Pd5ScS (#123), neutral interstitial S (S_{i}), 28-atom cell / rev-vdW-DF2 / density of states within about 0.4 eV of the Fermi level: 0.438 states/eV per atom
MoPt2-type Pt2W, Cd dopant on a W site (Cd_{W}), 1 in 9 / HSE12s / density of states within about 0.4 eV of the Fermi level: 0.414 states/eV per atom
BiAgBa (#187), As dopant on a Bi site (As_{Bi}), 25% As / optPBE-vdW / density of states within about 0.4 eV of the Fermi level: 0.188 states/eV per atom
gamma-MoC (P-6m2), Si substituting for C, 1 in 18 / r2SCAN+SOC / density of states within about 0.4 eV of the Fermi level: 0.241 states/eV per atom
ordered Hf0.125Zr0.875N (#187), S dopant on a N site (S_{N}) (site 1 of 4), 3.12% S / PBEsol / density of states within about 0.4 eV of the Fermi level: 0.272 states/eV per atom
TiZr4Hf2N7 (#8), neutral vacant N site (Va_{N}) (site 4 of 7), 42-atom cell / HSE06 / density of states within about 0.4 eV of the Fermi level: 0.297 states/eV per atom
NiVNb (#38), Ta dopant on a vanadium site (Ta_{V}) (site 1 of 3), 1 in 12 / BEEF-vdW / density of states within about 0.4 eV of the Fermi level: 1.166 states/eV per atom
Ti2ZrN (#65), Hf dopant on a Ti site (Hf_{Ti}), 1 in 18 / r2SCAN+D3(BJ)-ATM+SOC / density of states within about 0.4 eV of the Fermi level: 0.550 states/eV per atom
GaV8C4 (#2), neutral vacant vanadium site (Va_{V}) (site 2 of 4), 26-atom cell / r2SCAN / density of states within about 0.4 eV of the Fermi level: 0.609 states/eV per atom
Si3C2Ge (P1), In substituting for Si (site 1 of 6), 1 in 12 / vdW-DF2 / density of states within about 0.4 eV of the Fermi level: 0.094 states/eV per atom
NbS2, Bi dopant on a Nb site (Bi_{Nb}) in a sheet, 1 in 12 / r2SCAN / density of states within about 0.4 eV of the Fermi level: 0.372 states/eV per atom
ordered YTe0.5Se0.5 (#194), neutral interstitial Y (Y_{i}), 32-atom cell / HSE06 / density of states within about 0.4 eV of the Fermi level: 0.444 states/eV per atom
PtSc3C (#74), neutral vacant Sc site (Va_{Sc}) (15-fold site), 30-atom cell / HSE06 / density of states within about 0.4 eV of the Fermi level: 0.523 states/eV per atom
Sc4As3S (Cmmm) / r2SCAN / density of states within about 0.4 eV of the Fermi level: 0.253 states/eV per atom
PtAg3 (Pm-3m), Cu substituting for Ag, 1 in 24 / PBEsol / density of states within about 0.4 eV of the Fermi level: 0.371 states/eV per atom
C54 TiSi2 (#70), Cd dopant on a Ti site (Cd_{Ti}), 1 in 12 / r2SCAN-L / density of states within about 0.4 eV of the Fermi level: 0.369 states/eV per atom
Cu7Zn2 (P-62m), neutral Cu vacancy (11-fold site), 27-atom cell / HSE06 / density of states within about 0.4 eV of the Fermi level: 0.230 states/eV per atom
VTiW2O8 (#44), neutral interstitial O (O_{i}), 36-atom cell / r2SCAN / density of states within about 0.4 eV of the Fermi level: 0.311 states/eV per atom / spin polarisation near the Fermi level: 13.36 % / net spin moment of the cell: 6.606 μB
Ti3Zr2Ge4 (#14) / r2SCAN+D3(BJ)-ATM / density of states within about 0.4 eV of the Fermi level: 0.586 states/eV per atom
4Ha-NbSe2 / r2SCAN+D3(BJ) / density of states within about 0.4 eV of the Fermi level: 0.721 states/eV per atom
Zn2AgPd8 (#71) / optB88-vdW / density of states within about 0.4 eV of the Fermi level: 0.906 states/eV per atom
YB2C2 (#140) / r2SCAN / density of states within about 0.4 eV of the Fermi level: 0.168 states/eV per atom
Bi2SnSb (#12) / PBEsol / density of states within about 0.4 eV of the Fermi level: 0.533 states/eV per atom
Pb2NaK2Cl8 (#2) / MS1 / density of states within about 0.4 eV of the Fermi level: 0.272 states/eV per atom